AcMg$_2$NbN$_4$ (Pmn2$_1$, No. 31) by r2SCAN with spin–orbit coupling -> spin splitting ΔE$_{VB}$ 17 meV, α (VB spin splitting) 0.34 eV Å, CB spin splitting 3 meV, spin-splitting parameter α of the conduction band 0.18 eV Å
Rb$_2$Y$_2$HfS$_6$ (C2/m, No. 12) by r2SCAN with spin–orbit coupling -> spin splitting ΔE$_{VB}$ 0.00 meV, α (VB spin splitting) 0.00 eV Å, CB spin splitting 0.00 meV, spin-splitting parameter α of the conduction band 0.00 eV Å
C11H12N4O3S (P-1) by r2SCAN with spin–orbit coupling -> spin splitting ΔE$_{VB}$ 0.00 meV, α (VB spin splitting) 0.00 eV Å, CB spin splitting 0.00 meV, spin-splitting parameter α of the conduction band 0.00 eV Å
Sr$_2$H$_3$I (P-3m1, No. 164) by r2SCAN with spin–orbit coupling -> spin splitting ΔE$_{VB}$ 0.00 meV, α (VB spin splitting) 0.00 eV Å, CB spin splitting 0.00 meV, spin-splitting parameter α of the conduction band 0.00 eV Å
NaP15 (P-1) by r2SCAN with spin–orbit coupling -> spin splitting ΔE$_{VB}$ 0.00 meV, α (VB spin splitting) 0.00 eV Å, CB spin splitting 0.00 meV, spin-splitting parameter α of the conduction band 0.00 eV Å
YScBr$_3$ (C2/m, No. 12) by r2SCAN with spin–orbit coupling -> spin splitting ΔE$_{VB}$ 0.00 meV, α (VB spin splitting) 0.00 eV Å, CB spin splitting 0.00 meV, spin-splitting parameter α of the conduction band 0.00 eV Å
monoclinic germanium dioxide by r2SCAN with spin–orbit coupling -> spin splitting ΔE$_{VB}$ 0.00 meV, α (VB spin splitting) 0.00 eV Å, CB spin splitting 0.00 meV, spin-splitting parameter α of the conduction band 0.00 eV Å
CdCoIO$_6$ (P312, No. 149) by r2SCAN with spin–orbit coupling -> spin splitting ΔE$_{VB}$ 15 meV, α (VB spin splitting) 0.10 eV Å, CB spin splitting 0.00 meV
CuInSeS (I2$_1$2$_1$2$_1$, No. 24) by r2SCAN with spin–orbit coupling -> spin splitting ΔE$_{VB}$ 1 meV, α (VB spin splitting) 0.06 eV Å, CB spin splitting 0.00 meV, spin-splitting parameter α of the conduction band 0.21 eV Å
Ca$_2$AuSb (Fm-3m, No. 225) by r2SCAN with spin–orbit coupling -> spin splitting ΔE$_{VB}$ 0.00 meV, α (VB spin splitting) 0.00 eV Å, CB spin splitting 0.00 meV, spin-splitting parameter α of the conduction band 0.00 eV Å
Li$_4$BeF$_6$ (Cc, No. 9) by r2SCAN with spin–orbit coupling -> spin splitting ΔE$_{VB}$ 0.00 meV, CB spin splitting 0.00 meV
C$_{19}$H$_{12}$ClF$_3$O$_3$ (P-1, No. 2) by r2SCAN with spin–orbit coupling -> spin splitting ΔE$_{VB}$ 0.00 meV, α (VB spin splitting) 0.00 eV Å, CB spin splitting 0.00 meV, spin-splitting parameter α of the conduction band 0.00 eV Å
SrNiTeO6 (P312) by r2SCAN with spin–orbit coupling -> spin splitting ΔE$_{VB}$ 56 meV, CB spin splitting 5 meV
C15H18ClNO (P-1) by r2SCAN with spin–orbit coupling -> spin splitting ΔE$_{VB}$ 0.00 meV, α (VB spin splitting) 0.00 eV Å, CB spin splitting 0.00 meV, spin-splitting parameter α of the conduction band 0.00 eV Å
SeS2 (P1) by r2SCAN with spin–orbit coupling -> spin splitting ΔE$_{VB}$ 6 meV, α (VB spin splitting) 0.10 eV Å, CB spin splitting 35 meV
Ba$_5$PtAs$_2$O (Cmc2$_1$, No. 36) by r2SCAN with spin–orbit coupling -> spin splitting ΔE$_{VB}$ 0.00 meV, CB spin splitting 14 meV
AuAsOS (P21) by r2SCAN with spin–orbit coupling -> spin splitting ΔE$_{VB}$ 8 meV, α (VB spin splitting) 0.09 eV Å, CB spin splitting 51 meV
K$_2$TlGa$_3$F$_{12}$ (R-3m, No. 166) by r2SCAN with spin–orbit coupling -> spin splitting ΔE$_{VB}$ 0.00 meV, α (VB spin splitting) 0.00 eV Å, CB spin splitting 0.00 meV, spin-splitting parameter α of the conduction band 0.00 eV Å
RbLi6TaO6 (R-3m) by r2SCAN with spin–orbit coupling -> spin splitting ΔE$_{VB}$ 0.00 meV, α (VB spin splitting) 0.00 eV Å, CB spin splitting 0.00 meV, spin-splitting parameter α of the conduction band 0.00 eV Å
Na2ZnGeS4 (I-4) by r2SCAN with spin–orbit coupling -> spin splitting ΔE$_{VB}$ 0.00 meV, CB spin splitting 0.00 meV
BiAl(PO4)2 (C2/m) by r2SCAN with spin–orbit coupling -> spin splitting ΔE$_{VB}$ 0.00 meV, α (VB spin splitting) 0.00 eV Å, CB spin splitting 0.00 meV, spin-splitting parameter α of the conduction band 0.00 eV Å
C16H14N2O10 (P-1) by r2SCAN with spin–orbit coupling -> spin splitting ΔE$_{VB}$ 0.00 meV, α (VB spin splitting) 0.00 eV Å, CB spin splitting 0.00 meV, spin-splitting parameter α of the conduction band 0.00 eV Å
Tl3Mg2PaSe6 (C2/m) by r2SCAN with spin–orbit coupling -> spin splitting ΔE$_{VB}$ 0.00 meV, α (VB spin splitting) 0.00 eV Å, CB spin splitting 0.00 meV, spin-splitting parameter α of the conduction band 0.00 eV Å
YNbRh$_2$Bi$_2$ (Pmn2$_1$, No. 31) by r2SCAN with spin–orbit coupling -> spin splitting ΔE$_{VB}$ 14 meV, α (VB spin splitting) 0.49 eV Å, CB spin splitting 67 meV, spin-splitting parameter α of the conduction band 0.69 eV Å
K$_2$ZrGe$_2$O$_7$ (C2/c, No. 15) by r2SCAN with spin–orbit coupling -> spin splitting ΔE$_{VB}$ 0.00 meV, α (VB spin splitting) 0.00 eV Å, CB spin splitting 0.00 meV, spin-splitting parameter α of the conduction band 0.00 eV Å
MgSnF4 (C2) by r2SCAN with spin–orbit coupling -> spin splitting ΔE$_{VB}$ 0.00 meV, CB spin splitting 24 meV
Y2Sc4Se9 (P-3c1) by r2SCAN with spin–orbit coupling -> spin splitting ΔE$_{VB}$ 0.00 meV, α (VB spin splitting) 0.00 eV Å, CB spin splitting 0.00 meV, spin-splitting parameter α of the conduction band 0.00 eV Å
Tl$_2$CaPbO$_6$ (R3, No. 146) by r2SCAN with spin–orbit coupling -> spin splitting ΔE$_{VB}$ 14 meV, α (VB spin splitting) 0.06 eV Å, CB spin splitting 0.00 meV, spin-splitting parameter α of the conduction band 0.15 eV Å
C$_9$H$_8$S$_3$ (P2$_1$2$_1$2$_1$, No. 19) by r2SCAN with spin–orbit coupling -> spin splitting ΔE$_{VB}$ 7 meV, CB spin splitting 0.00 meV
LiYOTe (P4/nmm, No. 129) by r2SCAN with spin–orbit coupling -> spin splitting ΔE$_{VB}$ 0.00 meV, α (VB spin splitting) 0.00 eV Å, CB spin splitting 0.00 meV, spin-splitting parameter α of the conduction band 0.00 eV Å
C13H14N4O4 (P-1) by r2SCAN with spin–orbit coupling -> spin splitting ΔE$_{VB}$ 0.00 meV, α (VB spin splitting) 0.00 eV Å, CB spin splitting 0.00 meV, spin-splitting parameter α of the conduction band 0.00 eV Å
Ba$_3$CdTi$_2$O$_8$ (P-3m1, No. 164) by r2SCAN with spin–orbit coupling -> spin splitting ΔE$_{VB}$ 0.00 meV, α (VB spin splitting) 0.00 eV Å, CB spin splitting 0.00 meV, spin-splitting parameter α of the conduction band 0.00 eV Å